Calculated properties

According to r2SCAN+rVV10, NaLi4InO4 (space group P2/m) has a formation energy of -1.95 eV/atom. At the DFT-r2SCAN level, NaPtSi₃ (sodium platinum silicide) (space group I4mm) shows a formation energy of -0.32 eV/atom. According to r2SCAN+rVV10, K4Al3F13 (space group C2/m) (no spin) has a density of 2.90 g/cm³ and a cohesive energy of 4.94 eV/atom. At the r2SCAN+rVV10 level, BaZnGe (space group P63/mmc) shows a width of the hyperbolic range of photon energy of 0.00 eV, a chroma C* of 9, a lightness L* of 69, a redness a* of 7, a yellowness b* of 6 and a least plasma energy over polarisations of 1.16 eV.